DFT results

According to derived from Eliashberg theory (on r2SCAN's linear response, with PBEsol's spin-orbit correction), Zr2BiO2 [I4/mmm, No. 139] has a pair-breaking current density in the absence of defects of 1 MA/cm². According to derived from Eliashberg theory (on r2SCAN's linear response, with PBEsol's spin-orbit correction), InNb8Sb [P4/mmm, No. 123] (spin-orbit: if heavy) has a pair-breaking current density in the absence of defects of 32 MA/cm². According to derived from Eliashberg theory (on r2SCAN's linear response, with PBEsol's spin-orbit correction), Pd6Te5Se [P-62m] (spin-orbit: if heavy) has a pair-breaking current density in the absence of defects of 34 MA/cm².